First-principles data

low quartz (silicon(IV) oxide), F–F complex (F(O)–F(O)), most stable geometry for each charge state
functional: DFT-HSE06
remark: the pair may not be bound; its two charges lie on unlike sites or axes; it may have changed its form; not checked against measurements
Fermi level above EV at which the stable charge state changes between 0 and -2, with +2% biaxial strain in the (001) plane: 7.241 eV